[DFT-HSE06] Cs₂InRhTe₂Se₂ (P2/m): calculated band gap = 1.17 eV
[DFT-r2SCAN] KAg3Zn2Cl8 (P-43m): calculated band gap = 2.65 eV
[DFT-HSE06] Mg₂Zn₂Ta₂O₉ (P3̄c1): calculated band gap = 4.98 eV
[DFT-r2SCAN] ScPt5Pb2 (I4/mmm): calculated band gap = 0.00 eV
[DFT-r2SCAN] NaZrTi4NbSi10As2 (Pmm2): calculated band gap = 0.00 eV
[an optimally tuned hybrid with spin-orbit coupling] Sr₆HfO₈ (Fm3̄m): calculated band gap = 6.18 eV
[r2SCAN+rVV10] Th₂Te₃Se (P2₁/m): calculated band gap = 0.22 eV
[HSEsol] Tl2Ag7Zn16Al7Te32 (Cm): calculated band gap = 1.48 eV
[DFT-HSE06] Ba2PtSe (P63/mmc): calculated band gap = 1.45 eV
[DD-RSH-CAM with spin-orbit coupling] sulvanite Cu₃NbS₄ (P4̄3m): calculated band gap = 3.15 eV
[r2SCANh] La₈RhTi₇Nb₇MoO₄₈ (P1): calculated band gap = 1.98 eV
[DFT-r2SCAN] Li₅Ag₅Sc₆In₄O₂₀ (C2/m): calculated band gap = 2.52 eV
[DFT-HSE06] Na₂₆Li₂Mg₂₄RhBi₂₅ (P4): calculated band gap = 0.65 eV
[DFT-HSE06] Ba₇AgCu₈Si₁₆O₄₈ (P1): calculated band gap = 1.65 eV
[DFT-HSE06] HfMo₂O₈ (C222): calculated band gap = 1.41 eV
[DFT-r2SCAN] Mg₁₅Si (P6̄m2): calculated band gap = 0.00 eV
[r2SCANh] NaMg₇Zn₁₅GaN₁₆ (P3m1): calculated band gap = 1.39 eV
[r2SCAN+rVV10] Zr₁₅Zn₂AlSb₂ (R3̄m): calculated band gap = 0.00 eV
[HSE06 with spin-orbit coupling] InAlO3 (Pnma): calculated band gap = 4.40 eV
[DFT-HSE06] WO₃ (I4̄2d): calculated band gap = 4.09 eV; vs measured: WO3 (P21/c): band gap = 2.75 eV (crystalline)
[r2SCANh] orthorhombic perovskite YGaO₃: calculated band gap = 5.80 eV
[DFT-HSE06] Zn₃TeS₂ (Cc): calculated band gap = 2.50 eV
[DFT-HSE06] MnV2Se3 (P63/mcm): calculated band gap = 2.83 eV
[DFT-r2SCAN] Y(BF₄)₃ (R3c): calculated band gap = 8.98 eV